DFT results

| formula | case | functional | remark | ΔE_B(O 1s, initial state) with respect to the pristine-film O average [eV] | initial-state O 1s core-level binding energy shift relative to the same atom in the defect-free structure [eV] |
|---|---|---|---|---|---|
| amorphous In-Ga-Zn oxide (In:Ga:Zn = 5:1:3) | O atom (bonded to 1 Ga and 3 Zn; 3.64 Å from the defect) at interstitial H (charge -1; as a hydroxyl; nearest metals Zn at 2.3 Å, In at 2.6 Å, Ga at 2.8 Å, In at 2.9 Å and Zn at 3.0 Å) | DFT (r2SCAN) | not checked against measurements; a learned potential made the glass; it may ionize in a larger cell; metals trap two of the electrons, and in HSE06 such forms are almost never as stable as charge +1; without the cell's charged background, about 0.2 eV higher per unit of positive charge; with the core hole its sign may differ | 0.07 | 0.06 |
| amorphous oxide of In and Zn in the atomic ratio 1:5 | O atom (neighbours Zn at 1.98 Å (which has 4 O), Zn at 2.02 Å (4 O), In at 2.18 Å (5 O), In at 2.34 Å (5 O); 2.62 Å from the defect) at an O vacancy holding one H (charge +1; as H on metal; the missing O was bonded to 2 In and 1 Zn; nearest metals Zn at 2.0 Å, In at 2.1 Å, In at 2.5 Å, Zn at 2.8 Å and Zn at 3.2 Å) | DFT (r2SCAN) | not checked against measurements; a learned potential made the glass; without the cell's charged background, about 0.2 eV higher per unit of positive charge; with the core hole its sign may differ | 0.06 | 0.47 |
| In-Ga-Zn oxide (amorphous, 2:3:1 metal atomic ratio) | O atom (bonded to 3 In and 1 Zn; 2.74 Å from the defect) at an O vacancy (charge +2; the missing O was bonded to 3 In and 1 Ga; nearest metals In at 2.4 Å, In at 2.4 Å, In at 2.5 Å, Ga at 2.6 Å and Ga at 2.6 Å) | DFT (r2SCAN) | not checked against measurements; a learned potential made the glass; includes a lasting rearrangement of the glass; without the cell's charged background, about 0.2 eV higher per unit of positive charge; with the core hole its sign may differ | 0.71 | 0.50 |
| amorphous In-Ga oxide (In:Ga = 1:1) | O atom (bonded to 2 In and 1 Ga; 2.41 Å from the defect) at interstitial H (charge -1; as H on metal; nearest metals Ga at 1.6 Å, In at 2.0 Å, Ga at 2.7 Å, In at 2.7 Å and Ga at 3.3 Å) | DFT (r2SCAN) | not checked against measurements; a learned potential made the glass; usually not the lowest form at this charge; without the cell's charged background, about 0.2 eV higher per unit of positive charge; with the core hole its sign may differ | -0.38 | -0.21 |
| amorphous Ga-Zn oxide (Ga:Zn = 1:1) | O atom (bonded to 1 Ga and 2 Zn; 3.44 Å from the defect) at an O vacancy holding two H (charge +2; as one H on metal and a hydroxyl; the missing O was bonded to 2 Ga and 1 Zn; nearest metals Zn at 1.7 Å, Ga at 1.8 Å, Ga at 3.0 Å, Ga at 3.1 Å and Ga at 3.6 Å) | DFT (r2SCAN) | not checked against measurements; a learned potential made the glass; includes a lasting rearrangement of the glass; without the cell's charged background, about 0.2 eV higher per unit of positive charge; with the core hole its sign may differ | -0.21 | 0.07 |
| amorphous oxide of In and Zn in the atomic ratio 5:1 | O atom (bonded to 3 In and 1 Zn; 3.15 Å from the defect) at an O vacancy (charge +2; the missing O was bonded to 1 In and 2 Zn; nearest metals Zn at 2.0 Å, Zn at 2.1 Å, In at 2.3 Å, Zn at 3.2 Å and In at 3.6 Å) | DFT (r2SCAN) | not checked against measurements; a learned potential made the glass; without the cell's charged background, about 0.2 eV higher per unit of positive charge; with the core hole its sign may differ | 0.00 | 0.14 |
| amorphous In-Ga-Zn oxide (In:Ga:Zn = 2:1:3) | O atom (bonded to 2 In and 2 Zn; 3.31 Å from the defect) at an O vacancy holding one H (charge +1; as H on metal; the missing O was bonded to 2 In and 2 Zn; nearest metals Zn at 2.0 Å, In at 2.1 Å, In at 2.4 Å, Zn at 2.5 Å and Zn at 3.5 Å) | DFT (r2SCAN) | not checked against measurements; a learned potential made the glass; without the cell's charged background, about 0.2 eV higher per unit of positive charge; with the core hole its sign may differ | 0.12 | 0.12 |
| In-Ga-Zn oxide (amorphous, 1:3:6 metal atomic ratio) | O atom (bonded to 2 Ga and 2 Zn; 3.07 Å from the defect) at an O vacancy holding one H (charge -1; as H on metal; the missing O was bonded to 2 Ga and 1 Zn; nearest metals Ga at 1.7 Å, Zn at 1.9 Å, Ga at 2.5 Å, Zn at 3.2 Å and Ga at 3.3 Å) | DFT (r2SCAN) | not checked against measurements; a learned potential made the glass; it may ionize in a larger cell; metals trap two of the electrons, and in HSE06 such forms are almost never as stable as charge +1; without the cell's charged background, about 0.2 eV higher per unit of positive charge; with the core hole its sign may differ | 1.04 | -0.11 |
| amorphous oxide of In and Zn in the atomic ratio 2:1 | O atom (bonded to 2 In and 1 Zn; to 3 In and 1 Zn without the defect; 2.78 Å from the defect) at an O vacancy (charge +2; the missing O was bonded to 1 In and 3 Zn; nearest metals Zn at 1.8 Å, Zn at 2.0 Å, In at 2.7 Å, Zn at 2.7 Å and In at 3.3 Å) | DFT (r2SCAN) | not checked against measurements; a learned potential made the glass; without the cell's charged background, about 0.2 eV higher per unit of positive charge; with the core hole its sign may differ | -0.30 | -0.09 |
| In-Ga-Zn oxide (amorphous, 1:1:4 metal atomic ratio) | O atom (bonded to 1 In, 1 Ga and 2 Zn; 3.78 Å from the defect) at interstitial H (charge +1; as a hydroxyl; nearest metals Zn at 2.3 Å, Ga at 2.4 Å, Zn at 2.5 Å, Ga at 2.6 Å and Zn at 3.1 Å) | DFT (r2SCAN) | not checked against measurements; a learned potential made the glass; includes a lasting rearrangement of the glass; without the cell's charged background, about 0.2 eV higher per unit of positive charge; with the core hole its sign may differ | 0.52 | 0.03 |
| a-InGaZnO4 model prepared by cooling at 3 K/ps | O atom (bonded to 2 In and 1 Zn; to 3 In and 1 Zn without the defect; 3.40 Å from the defect) at interstitial H (charge +1; as a hydroxyl; nearest metals In at 2.6 Å, In at 2.6 Å, In at 2.6 Å, Zn at 2.7 Å and Zn at 3.0 Å) | DFT (r2SCAN) | not checked against measurements; a learned potential made the glass; without the cell's charged background, about 0.2 eV higher per unit of positive charge; with the core hole its sign may differ | -0.70 | -0.09 |
| amorphous In-Ga-Zn oxide (In:Ga:Zn = 1:4:1) | O atom (bonded to 2 In and 1 Ga; 3.32 Å from the defect) at an O vacancy (charge 0; the missing O was bonded to 1 In and 2 Ga; nearest metals In at 1.2 Å, Ga at 1.6 Å, Ga at 3.2 Å, Ga at 3.3 Å and Ga at 3.4 Å) | DFT (r2SCAN) | not checked against measurements; a learned potential made the glass; includes a lasting rearrangement of the glass; with the core hole its sign may differ | -0.12 | 0.01 |
| amorphous oxide of In and Ga in the atomic ratio 1:2 | O atom (bonded to 2 In and 2 Ga; 3.99 Å from the defect) at interstitial H (charge -1; as a hydroxyl; nearest metals Ga at 2.3 Å, Ga at 2.5 Å, Ga at 2.5 Å, Ga at 2.6 Å and In at 3.0 Å) | DFT (r2SCAN) | not checked against measurements; a learned potential made the glass; metals trap two of the electrons, and in HSE06 such forms are almost never as stable as charge +1; includes a lasting rearrangement of the glass; without the cell's charged background, about 0.2 eV higher per unit of positive charge; with the core hole its sign may differ | -0.29 | 0.12 |
| amorphous oxide of In and Ga in the atomic ratio 3:1 | O atom (bonded to 4 In; 2.76 Å from the defect) (the higher in shift of 2 such) at an O vacancy holding one H (charge +1; as H on metal; the missing O was bonded to 4 In; nearest metals In at 2.0 Å, In at 2.2 Å, In at 2.4 Å, In at 2.6 Å and In at 3.3 Å) | DFT (r2SCAN) | not checked against measurements; a learned potential made the glass; without the cell's charged background, about 0.2 eV higher per unit of positive charge; with the core hole its sign may differ | -0.05 | 0.24 |
| amorphous In-Ga oxide (In:Ga = 2:1) | O atom (bonded to 2 In and 2 Ga; 3.44 Å from the defect) at an O vacancy with one H 2.6 Å away (charge -1; as H on metal; the missing O was bonded to 2 In and 1 Ga; the metals nearest to the vacant site are In at 1.4 Å, In at 1.9 Å, Ga at 2.2 Å, In at 3.4 Å and In at 3.4 Å) | DFT (r2SCAN) | not checked against measurements; a learned potential made the glass; metals trap two of the electrons, and in HSE06 such forms are almost never as stable as charge +1; without the cell's charged background, about 0.2 eV higher per unit of positive charge; with the core hole its sign may differ | 0.26 | -0.07 |
| In-Ga-Zn oxide (amorphous, 10:1:1 metal atomic ratio) | O atom (bonded to 3 In and 1 Zn; 2.64 Å from the defect) at interstitial H (charge -1; as H on metal; nearest metals In at 1.8 Å, Zn at 2.2 Å, In at 2.8 Å, In at 3.2 Å and In at 3.2 Å) | DFT (r2SCAN) | not checked against measurements; a learned potential made the glass; usually not the lowest form at this charge; includes a lasting rearrangement of the glass; without the cell's charged background, about 0.2 eV higher per unit of positive charge; with the core hole its sign may differ | 0.10 | -0.24 |
| In-Ga-Zn oxide (amorphous, 3:2:1 metal atomic ratio) | O atom (bonded to 1 In, 1 Ga and 1 Zn; 3.78 Å from the defect) at interstitial H (charge -1; as H on metal; nearest metals In at 1.8 Å, Ga at 2.5 Å, Zn at 2.7 Å, In at 3.0 Å and Ga at 3.1 Å) | DFT (r2SCAN) | not checked against measurements; a learned potential made the glass; usually not the lowest form at this charge; without the cell's charged background, about 0.2 eV higher per unit of positive charge; with the core hole its sign may differ | -0.27 | 0.05 |
| amorphous oxide of In and Zn in the atomic ratio 1:3 | O atom (bonded to 3 In and 1 Zn; 3.24 Å from the defect) at an O vacancy (charge +2; the missing O was bonded to 1 In and 3 Zn; nearest metals Zn at 2.2 Å, Zn at 2.4 Å, Zn at 2.4 Å, In at 2.6 Å and Zn at 3.1 Å) | DFT (r2SCAN) | not checked against measurements; a learned potential made the glass; without the cell's charged background, about 0.2 eV higher per unit of positive charge; with the core hole its sign may differ | 0.16 | 0.12 |
| In-Ga-Zn oxide (amorphous, 5:1:6 metal atomic ratio) | O atom (neighbours Zn at 2.00 Å (which has 4 O), Zn at 2.06 Å (5 O), Zn at 2.06 Å (4 O), In at 2.14 Å (5 O); 3.92 Å from the defect) at an O vacancy holding one H (charge +1; as H on metal; the missing O was bonded to 1 In and 2 Zn; nearest metals Zn at 1.9 Å, Zn at 2.0 Å, In at 2.3 Å, Zn at 2.8 Å and Zn at 3.1 Å) | DFT (r2SCAN) | not checked against measurements; a learned potential made the glass; includes a lasting rearrangement of the glass; without the cell's charged background, about 0.2 eV higher per unit of positive charge; with the core hole its sign may differ | -0.42 | -0.33 |
| In-Ga-Zn oxide (amorphous, 4:1:1 metal atomic ratio) | O atom (bonded to 3 In and 1 Zn; 3.95 Å from the defect) at an O vacancy with one H 4.1 Å away (charge -1; as H on metal; the missing O was bonded to 3 In and 1 Ga; the metals nearest to the vacant site are In at 1.6 Å, In at 1.7 Å, In at 2.5 Å, In at 3.3 Å and In at 3.4 Å) | DFT (r2SCAN) | not checked against measurements; a learned potential made the glass; it may ionize in a larger cell; metals trap two of the electrons, and in HSE06 such forms are almost never as stable as charge +1; without the cell's charged background, about 0.2 eV higher per unit of positive charge; with the core hole its sign may differ | 0.25 | 0.12 |
| amorphous Ga-Zn oxide (Ga:Zn = 1:2) | O atom (neighbours Ga at 1.83 Å (which has 4 O), Ga at 1.89 Å (3 O), Zn at 1.98 Å (4 O); 2.81 Å from the defect) at interstitial H (charge -1; as H on metal; nearest metals Ga at 1.6 Å, Zn at 2.9 Å, Zn at 3.1 Å, Ga at 3.2 Å and Zn at 3.4 Å) | DFT (r2SCAN) | not checked against measurements; a learned potential made the glass; usually not the lowest form at this charge; without the cell's charged background, about 0.2 eV higher per unit of positive charge; with the core hole its sign may differ | -0.05 | -0.49 |
| amorphous oxide of Ga and Zn in the atomic ratio 1:5 | O atom (bonded to 1 Ga and 2 Zn; to 1 Ga and 3 Zn without the defect; 2.82 Å from the defect) at an O vacancy holding two H (charge 0; as two H on metals; the missing O was bonded to 1 Ga and 3 Zn; nearest metals Ga at 1.8 Å, Zn at 2.0 Å, Zn at 2.7 Å, Zn at 2.8 Å and Zn at 3.1 Å) | DFT (r2SCAN) | not checked against measurements; a learned potential made the glass; with the core hole its sign may differ | -0.28 | 0.01 |
| In-Ga-Zn oxide (amorphous, 1:1:2 metal atomic ratio) | O atom (bonded to 1 Ga and 2 Zn; 2.41 Å from the defect) at interstitial H (charge -1; as H on metal; nearest metals Ga at 1.7 Å, Zn at 1.8 Å, Zn at 2.3 Å, Ga at 2.4 Å and Ga at 3.5 Å) | DFT (r2SCAN) | not checked against measurements; a learned potential made the glass; usually not the lowest form at this charge; without the cell's charged background, about 0.2 eV higher per unit of positive charge; with the core hole its sign may differ | -0.58 | -0.30 |
| amorphous oxide of Ga and Zn in the atomic ratio 5:1 | O atom (neighbours Ga at 1.83 Å (which has 4 O), Ga at 1.91 Å (4 O), Zn at 1.99 Å (4 O); 2.49 Å from the defect) at interstitial H (charge -1; as H on metal; nearest metals Ga at 1.6 Å, Ga at 2.3 Å, Ga at 2.8 Å, Ga at 2.9 Å and Zn at 3.0 Å) | DFT (r2SCAN) | not checked against measurements; a learned potential made the glass; usually not the lowest form at this charge; without the cell's charged background, about 0.2 eV higher per unit of positive charge; with the core hole its sign may differ | -0.25 | -0.83 |
| amorphous In-Zn oxide (In:Zn = 1:1) | O atom (bonded to 1 In and 3 Zn; 2.99 Å from the defect) at interstitial H (charge -1; as a hydroxyl; nearest metals Zn at 2.4 Å, Zn at 2.5 Å, Zn at 2.8 Å, Zn at 2.8 Å and Zn at 2.8 Å) | DFT (r2SCAN) | not checked against measurements; a learned potential made the glass; it may ionize in a larger cell; metals trap two of the electrons, and in HSE06 such forms are almost never as stable as charge +1; without the cell's charged background, about 0.2 eV higher per unit of positive charge; with the core hole its sign may differ | 0.15 | 0.04 |
| amorphous oxide of Ga and Zn in the atomic ratio 2:1 | O atom (bonded to 2 Ga and 1 Zn; 2.56 Å from the defect) at an O vacancy (charge +2; the missing O was bonded to 3 Ga; nearest metals Ga at 2.1 Å, Ga at 2.1 Å, Ga at 2.6 Å, Ga at 2.8 Å and Zn at 2.9 Å) | DFT (r2SCAN) | not checked against measurements; a learned potential made the glass; without the cell's charged background, about 0.2 eV higher per unit of positive charge; with the core hole its sign may differ | -0.06 | -0.12 |
| In-Ga-Zn oxide (amorphous, 3:1:2 metal atomic ratio) | O atom (bonded to 1 In, 1 Ga and 1 Zn; to 1 In, 1 Ga and 2 Zn without the defect; 4.00 Å from the defect) at interstitial H (charge -1; as a hydroxyl; nearest metals Ga at 2.3 Å, Zn at 2.5 Å, In at 2.6 Å, In at 2.8 Å and Zn at 2.8 Å) | DFT (r2SCAN) | not checked against measurements; a learned potential made the glass; it may ionize in a larger cell; metals trap two of the electrons, and in HSE06 such forms are almost never as stable as charge +1; without the cell's charged background, about 0.2 eV higher per unit of positive charge; with the core hole its sign may differ | 0.03 | -0.23 |
| amorphous In-Ga-Zn oxide (In:Ga:Zn = 1:2:1) | O atom (neighbours Ga at 1.87 Å (which has 4 O), Ga at 1.92 Å (3 O), Zn at 2.02 Å (4 O), In at 2.31 Å (6 O); 3.04 Å from the defect) at interstitial H (charge -1; as H on metal; nearest metals Ga at 1.5 Å, Zn at 2.3 Å, Ga at 3.1 Å, Ga at 3.2 Å and Ga at 3.2 Å) | DFT (r2SCAN) | not checked against measurements; a learned potential made the glass; usually not the lowest form at this charge; without the cell's charged background, about 0.2 eV higher per unit of positive charge; with the core hole its sign may differ | 0.79 | 0.70 |
| amorphous oxide of In and Zn in the atomic ratio 1:2 | O atom (bonded to 1 In and 3 Zn; 2.74 Å from the defect) at interstitial H (charge -1; as a hydroxyl; nearest metals Zn at 2.3 Å, Zn at 2.4 Å, In at 2.8 Å, Zn at 3.0 Å and In at 3.0 Å) | DFT (r2SCAN) | not checked against measurements; a learned potential made the glass; it may ionize in a larger cell; metals trap two of the electrons, and in HSE06 such forms are almost never as stable as charge +1; without the cell's charged background, about 0.2 eV higher per unit of positive charge; with the core hole its sign may differ | -0.20 | -0.22 |
| amorphous Ga2O3 | O atom (bonded to 3 Ga; 3.62 Å from the defect) at interstitial H (charge -1; as a hydroxyl; nearest metals Ga at 2.4 Å, Ga at 2.4 Å, Ga at 2.9 Å, Ga at 3.3 Å and Ga at 3.4 Å) | DFT (r2SCAN) | not checked against measurements; a learned potential made the glass; metals trap two of the electrons; includes a lasting rearrangement of the glass; without the cell's charged background, about 0.2 eV higher per unit of positive charge; with the core hole its sign may differ | -0.04 | 0.16 |
| amorphous oxide of In and Ga in the atomic ratio 1:5 | O atom (bonded to 1 In and 2 Ga; 3.64 Å from the defect) (the lower in shift of 2 such) at interstitial H (charge -1; as a hydroxyl; nearest metals Ga at 2.2 Å, In at 2.6 Å, Ga at 2.8 Å, Ga at 2.8 Å and Ga at 3.1 Å) | DFT (r2SCAN) | not checked against measurements; a learned potential made the glass; metals trap two of the electrons, and in HSE06 such forms are almost never as stable as charge +1; includes a lasting rearrangement of the glass; without the cell's charged background, about 0.2 eV higher per unit of positive charge; with the core hole its sign may differ | -0.27 | 0.16 |
| In-Ga-Zn oxide (amorphous, 3:1:1 metal atomic ratio) | O atom (bonded to 2 In and 1 Ga; 3.95 Å from the defect) at an O vacancy with one H 2.2 Å away (charge -1; as H on metal; the missing O was bonded to 4 In; the metals nearest to the vacant site are In at 1.8 Å, In at 2.0 Å, In at 2.4 Å, In at 2.6 Å and In at 3.7 Å) | DFT (r2SCAN) | not checked against measurements; a learned potential made the glass; it may ionize in a larger cell; metals trap two of the electrons, and in HSE06 such forms are almost never as stable as charge +1; without the cell's charged background, about 0.2 eV higher per unit of positive charge; with the core hole its sign may differ | -0.32 | -0.11 |